DFT results

[PBEsol on r²SCAN+rVV10 geometries] a (100) superlattice of rutile TiO2 and GeO2, 3 and 3 cation planes in turn, stress-free, space group P2/m, the ideal rutile cell's axes (remark: not checked against measurements): mean Born effective charge of O along a = -2.48 e, mean Born effective charge of O along b = -2.52 e, mean Born effective charge of O along c = -3.03 e
[HSE06 on r²SCAN+rVV10 geometries] polar orthorhombic HfO2 (space group Pca2₁), (101) film at -1% biaxial strain, uniform polarization reversal with oxygen crossing the cation planes, through Pbcm (remark: not checked against measurements): switching barrier = 187.6 meV per formula unit
[r²SCAN+rVV10//rev-vdW-DF2] the reaction CH2CHC(C)O* + O* → CHCHC(C)O* + OH* on Mo(321) (remark: the same calculation in rev-vdW-DF2 missed its lab check): activation barrier from the separately adsorbed reactants = 1.27 eV
[HSE06] ordinary Si-Si bond close to the interface of SiO2 with Si0.75Ge0.25(001) coherently strained to Si, 1.4 Å into the Si0.75Ge0.25 from interface 1, at a site bonded to 1 O + 3 Si (remark: one site in one model; one charge is only metastable; this method missed its lab check; includes rebonding): mass-weighted displacement ΔQ between the charge states (+2/0) = 14.7 amu^½ Å
[r2SCAN] SiC [P63mc, No. 186], 1/3[1-100](0001) slip, in the glide set (remark: not checked against measurements): unstable stacking fault energy (relaxed only along the normal) = 3107 mJ/m², fraction of the slip at the energy's maximum (relaxed only along the normal) = 0.5, greatest restoring stress (relaxed only along the normal) = 55.39 GPa, fault energy after the whole slip (relaxed only along the normal) = -47.6 mJ/m²
[r²SCAN+rVV10] a-SiO2, reaction Si-O + HCl → Si-Cl + H-O of one molecule with one Si-O bond, at one 1.62 Å bond picked for a low transition state, with the attacked Si bonded to 4 O, and the leaving O to 2 Si at an angle of 128° to the bond (remark: this method missed its lab check on reaction energies; a learned potential made the glass): free energy of reaction (each gas at 1 bar, 25 °C) = 1.15 eV, free energy of reaction (each gas at 1 bar, 400 °C) = 1.72 eV, free energy of reaction (each gas at 1 bar, 900 °C) = 2.46 eV
[r²SCAN+rVV10//rev-vdW-DF2] BOC(CH3)(CHC(CH3)(O))_ad → acac_ad + B_ad on rhodium (111), acac: acetylacetonate (remark: not checked against measurements; the slab's lower magnetic state isn't used): reaction energy (each species adsorbed separately) = 0.94 eV
[PBE0-D3(BJ)] the gas-phase reaction BMe2(OCH2CF3) → BMe2 + OCH2CF3: B-O distance to the leaving ligand in the reactant = 1.371 Å, total Wiberg-Mayer bond order to the leaving ligand = 1.16, relaxed force constant of the bond that breaks = 582 N/m, Bader charge on the leaving ligand in the reactant = -0.81 e, electronic dissociation energy to unrelaxed fragments = 583 kJ/mol
[r²SCAN with a full core hole] amorphous InGaZnO4 of low density (4.75 g/cm³), O atom (neighbours In at 2.11 Å (which has 5 O), In at 2.14 Å (6 O), In at 2.17 Å (5 O), In at 2.23 Å (5 O)), defect-free, quenched sample 3, rearranged to a lower form, 1 eV broadening, energy scale calibrated to ZnO's measured peak (remark: such values missed their lab check; a learned potential made the glass): onset of the O K-edge absorption (where the cross-section reaches 0.25 Mb) = 531.57 eV, centroid of the O K-edge absorption (over 528 to 548 eV) = 538.48 eV, peak energy of the O K-edge absorption (1st of 2 peaks) = 533.0 eV, peak energy of the O K-edge absorption (2nd of 2 peaks) = 539.2 eV
[r²SCAN+rVV10] monolayer WSe2, etch step F2(g) → 2 F (together on 1 Se) (F2 breaking its F-F bond), 1.51 nm² cell: zero-point correction to the reaction energy (from the separated reactants to the product) = 0.04 eV
[harmonic transition-state theory on optB88-vdW//rev-vdW-DF2] cleavage of iodine from surface-bound SiFI2, with SiFI and I both staying adsorbed, on TaSi2(10-12) terminated by silicon (remark: the same calculation in rev-vdW-DF2 missed its lab check on barriers; the surface itself rearranges): log10 of the backward rate constant in s⁻¹ (300 °C, per site at unit coverages) = 9.3
[transition-state theory on rev-vdW-DF2//r²SCAN+rVV10] bare W(110) slab, SiH2I2 adsorbed on a full inhibitor layer of aniline (bound by aniline → C6H6N* + ½ H2; 2.0 per nm²), 1.48 nm² cell (remark: not checked against measurements; with estimated vibrations): Arrhenius activation energy of molecular desorption (400 °C) = 2.83 eV, log10 of the rate constant of molecular desorption in s⁻¹ (250 °C) = -10.0, log10 of the rate constant of molecular desorption in s⁻¹ (400 °C) = -3.9, log10 of the rate constant of molecular desorption in s⁻¹ (550 °C) = 0.0
[RPBE//r²SCAN+rVV10] non-crystalline Si3N4 with surface concentrations [NH2] = 4.3 nm⁻² and [NH] = 4.3 nm⁻², etch step (*N)SiF3 + HCl(g) → *NH + SiClF3(g) (HCl breaking the last Si-N back bond; once the site has reacted with 2 HF), at the Si that starts bonded to F at 1.58, F at 1.58, F at 1.58 and N at 1.67 Å, whose 1.67 Å bond breaks, 1.16 nm² cell (remark: not checked against measurements; its edge-sharing tetrahedra may be unusually reactive; one patch of a glass that a learned potential made; one site of one small amorphous model; the surface is metastable, as it has a lower form): reaction energy (from the separated reactants to the separated products) = -0.04 eV, reaction energy (from the separated reactants to the adsorbed products, before desorption) = 0.18 eV, desorption energy of the gaseous product = -0.22 eV
[scalar-relativistic r²SCAN] isolated system of one neutral sulfur atom and one neutral rubidium atom, lowest electronic state found, head-on collision, by centre-of-mass energy (remark: not checked against measurements): distance of closest approach (at 1 eV) = 1.965 Å, distance of closest approach (at 3 eV) = 1.845 Å, distance of closest approach (at 10 eV) = 1.611 Å, distance of closest approach (at 30 eV) = 1.338 Å, distance of closest approach (at 100 eV) = 1.049 Å, distance of closest approach (at 300 eV) = 0.774 Å
[transition-state theory with Eckart tunneling on r²SCAN-D4//ωB97X-D3(BJ)] the gas-phase reaction HfI4 + B(OH)(OSiH3)2 → Hf(OB(OSiH3)2)I3 + HI, second reactant: a molecular model of boron's hydroxyl; surface modeled: silica (remark: not checked against measurements; another of the model's groups binds in the highest saddle, which may lie too low): log10 of the rate constant in cm³ molecule⁻¹ s⁻¹ (100 °C, high-pressure limit) = -16.8, log10 of the rate constant in cm³ molecule⁻¹ s⁻¹ (200 °C, high-pressure limit) = -16.6, log10 of the rate constant in cm³ molecule⁻¹ s⁻¹ (300 °C, high-pressure limit) = -16.4, log10 of the rate constant in cm³ molecule⁻¹ s⁻¹ (400 °C, high-pressure limit) = -16.2
[HSE06 on r²SCAN geometries] amorphous Ga-Zn-O with Ga:Zn = 1:2, Ga atom (bonded to 4 O; 3.92 Å from the defect) at an O vacancy (charge +2; the missing O was bonded to 4 Zn; nearest metals Zn at 2.1 Å, Zn at 2.4 Å, Zn at 2.5 Å, Zn at 2.9 Å and Ga at 3.0 Å) (remark: such values missed their lab check; a learned potential made the glass; includes a lasting rearrangement of the glass): quadrupole coupling C_Q of ⁷¹Ga = 22.9 MHz
[rev-vdW-DF2] CH2NCH adsorbed on the Mo/N-terminated (001) surface of β-Mo2N (remark: the program warned about an electronic state): net Bader charge on the adsorbate = -1.09 e, work function change on adsorption (one adsorbate per 1.08 nm²) = -0.07 eV, highest harmonic wavenumber of the adsorbate = 3088 cm-1
[HISS] substitutional chlorine impurity (Cl_O) in amorphous Ga2O3, at an O site originally bonded to Ga at 1.86 Å, Ga at 1.86 Å, Ga at 1.91 Å, Fermi level at the conduction band minimum, against ½Cl2 and ½O2 (remark: a learned potential made the glass; not checked against measurements; one site in one model): formation energy (charge +1) = 4.38 eV
[scalar-relativistic r²SCAN] an isolated pair of neutral Co and Se atoms, lowest electronic state found, the interaction energy over the bare nuclei's repulsion (remark: not checked against measurements; r2SCAN's free Co atom has a configuration that isn't the lowest in CCSD(T)): screening function (0.9 Å apart) = 0.0113, screening function (1 Å apart) = 0.00746, screening function (1.1 Å apart) = 0.00493, screening function (1.2 Å apart) = 0.00326, screening function (1.3 Å apart) = 0.00209, screening function (1.4 Å apart) = 0.00124
[r²SCAN+rVV10] clean InP(110), reaction Sb (adatom) + P (top layer) → Sb (top layer) + P (adatom) (incorporation of an adatom), 1.47 nm² cell (remark: includes a rearrangement of the surface): mean length of the Sb atom's bonds to the host (in the top layer) = 2.84 Å
[B3LYP-D4/C-PCM with no outer waters] aqueous-phase [Mn(C2H3N3)(H2O)5]2+, octahedral, sextet, ligand bound by 1 ring N, protonated at ring N; ligand, in any protonation state: 1,2,4-triazole: bond length from Mn to the ligand's ring N = 2.209 Å, shortest bond length from Mn to water = 2.211 Å, longest bond length from Mn to water = 2.246 Å
[ωB97M-V/SMD//B3LYP-D4 with no outer waters] [Ag(H2O)5]⁺(aq) + C6H4N3⁻(aq) ⇌ [Ag(C6H4N3)(H2O)](aq) + 4 H2O, ligand, in any protonation state: benzotriazole (remark: this method missed its lab check; the method's mean absolute error on like measurements is 8.1 log units; a structure keeps a stray imaginary mode): log10 of the binding constant at 25 °C = 10.1, standard Gibbs energy of reaction at 25 °C = -57.8 kJ/mol
[ωB97M-V//ωB97X-D3(BJ)] gas-phase dissociative ionization e⁻ + WCl5(PMe3) → WCl5⁺ + PMe3 + 2 e⁻ (remark: not checked against measurements): thermochemical threshold energy at 0 K = 10.35 eV
[harmonic transition-state theory on r²SCAN+rVV10//rev-vdW-DF2] reaction Ru(EtCp)(dmpd)* → Ru(CH3C(CH)CHC(CH2)CH3)(EtCp)* + H* on Ru(0001) precovered with 1.3 dmpd per nm², 1.59 nm² cell, dmpd: 2,4-dimethylpentadienyl (remark: the same calculation in rev-vdW-DF2 missed its lab check on clean surfaces' barriers; any barrier to entering the layer is left out; may be too fast, as any rise to the separated fragments isn't counted): log10 of the reaction probability per collision from the gas (300 °C, if the layer doesn't block it) = 0.0